Ba3As4 in Fdd2 was studied in r2SCAN+rVV10, where its volume equals 32.7 Å³ per atom. Within r2SCAN, tetragonal FeIrTi2 in P4/mmm is found to have a sizes of spin moments (with spin-orbit coupling, Ti) of 0.45 μB, a sizes of spin moments (with spin-orbit coupling, Fe) of 2.03 μB, a sizes of spin moments (with spin-orbit coupling, Ir) of 0.18 μB and a net spin moment (with spin-orbit coupling) of 0.88 μB per formula unit. Within r2SCAN+U, triclinic Ac2FeIrO8 in P-1 is found to have a mean electron effective mass of 2.80 electron masses. LiH2SI in Pmma was studied in r2SCAN+rVV10, where its field gradient Vzz (Li) equals -0.046 ×10²¹ V/m², its field gradient's asymmetry (Li) equals 0.40, its quadrupole coupling size (Li) equals 0.044 MHz, its highest NQR line (Li) equals 0.023 MHz, its field gradient Vzz (H) equals 1.96 ×10²¹ V/m² and its field gradient's asymmetry (H) equals 0.14. Within r2SCAN+U, orthorhombic Fe2O6W in Pnnm is found to have an electrons per atom (filled shells, Fe 3d) of 5.6, a band centre from the valence band top (filled shells, Fe 3d) of -5.65 eV, an electrons per atom (filled shells, W 5d) of 2.9, a band centre from the valence band top (filled shells, W 5d) of -4.60 eV, an electrons per atom (filled shells, O 2p) of 5.0 and a band centre from the valence band top (filled shells, O 2p) of -2.76 eV. Within r2SCAN, Rh12IrPt3 in P4/mmm is found to have an electrons per atom (filled shells, Rh 4d) of 8.1, a band centre from the Fermi level (filled shells, Rh 4d) of -3.07 eV, an electrons per atom (filled shells, Ir 5d) of 7.8, a band centre from the Fermi level (filled shells, Ir 5d) of -3.72 eV, an electrons per atom (filled shells, Pt 5d) of 8.8 and a band centre from the Fermi level (filled shells, Pt 5d) of -4.06 eV. triclinic AgBr8Li2U in P-1 was studied in r2SCAN+U, where its electrons per atom (filled shells, Ag 4d) equals 9.9, its band centre from the valence band top (filled shells, Ag 4d) equals -1.97 eV, its electrons per atom (filled shells, U 6d) equals 2.5, its electrons per atom (filled shells, U 5f) equals 2.7, its band centre from the valence band top (filled shells, U 5f) equals -1.73 eV and its electrons per atom (filled shells, Br 4p) equals 5.3. Ti8PtAg3 in P4/mmm was studied in r2SCAN, where its resistivity times mean free path along worst axis equals 27.0 ×10⁻¹⁶ Ω m². monoclinic Cu2Si4Sr3 in C2/m was studied in r2SCAN, where its resistivity times mean free path along worst axis equals 58.2 ×10⁻¹⁶ Ω m². tetragonal B2Ir5MoSc2 in P4/mbm was studied in r2SCAN, where its states at the Fermi level equals 0.45 per eV per atom. triclinic K4MnMo3O12 in P-1 was studied in r2SCAN+U, where its formation energy equals -2.17 eV per atom. Within r2SCAN+U, trigonal Ba3Cr2NbO9 in P-3m1 is found to have a field gradient Vzz (Cr) of -4.12 ×10²¹ V/m², a field gradient's asymmetry (Cr) of 0.12, a quadrupole coupling size (Cr) of 15.0 MHz, a highest NQR line (Cr) of 7.49 MHz, a field gradient Vzz (Nb) of -1.56 ×10²¹ V/m² and a field gradient's asymmetry (Nb) of 0.02. hexagonal Ga2Nb6Ni in P-62m was studied in r2SCAN, where its mean Bader basin volume (Nb) equals 16.5 Å³, its mean Bader basin volume (Ni) equals 15.7 Å³ and its mean Bader basin volume (Ga) equals 18.0 Å³. Within r2SCAN+rVV10, beta-Bi2Rh is found to have an interband ε2 (0.5 eV) of 46, an interband ε2 (0.75 eV) of 41, an interband ε2 (1 eV) of 36, an interband ε2 (1.25 eV) of 35, an interband ε2 (1.5 eV) of 29 and an interband ε2 (2 eV) of 21. Within r2SCAN shifted to the HSE06 gap, rhombohedral Ag3In3S8Sn in R-3m is found to have a computed onset above band gap of 0.19 eV, an onset of direct absorption at 10 per μm of 3.24 eV, a direct absorption at 589 nm of 2.3 per μm and an efficiency of an ideal solar cell 0.5 μm thick by direct absorption of 23.5 %. Within r2SCAN, orthorhombic GeNSc3 in Cmcm is found to have a reflectance (450 nm) of 42 %, a reflectance (550 nm) of 38 %, a reflectance (633 nm) of 41 % and a reflectance (650 nm) of 40 %. Within r2SCAN+rVV10, RaCe2Te3 in P-3m1 is found to have a volume of 36.9 Å³ per atom. Within r2SCAN+rVV10, ScCl in R-3m is found to have an interband ε2 (3 eV) of 5.1 and an interband ε2 (5 eV) of 2.2. Within r2SCAN+rVV10, C8H20AlN3 in P-1 is found to have a mean Bader charge (N) of -1.14 e, a mean Bader charge (H) of 0.01 e, a mean Bader charge (Al) of 2.38 e and a mean Bader charge (C) of 0.11 e. Within r2SCAN+rVV10, triclinic C16H13N3S in P-1 is found to have a computed band gap of 2.41 eV. monoclinic GeN2Sr in C2/c was studied in r2SCAN, where its shear modulus equals 73.0 GPa, its Young's modulus equals 183 GPa, its Poisson ratio equals 0.25, its density equals 5.53 g/cm³, its hydrostatic bulk modulus equals 124 GPa and its universal anisotropy index equals 0.48. Within r2SCAN+rVV10, C3H14F5N in P-1 is found to have a mean Bader charge (C) of 0.26 e, a mean Bader charge (H) of 0.30 e, a mean Bader charge (N) of -1.08 e and a mean Bader charge (F) of -0.79 e. cubic F12KNa4Pd3 in Im-3 was studied in r2SCAN, where its site moments (Pd) equals 0.20 μB. Within r2SCAN, orthorhombic CSbSc4Sn in Cmcm is found to have a states at Fermi level with spin-orbit coupling of 0.71 per eV per atom.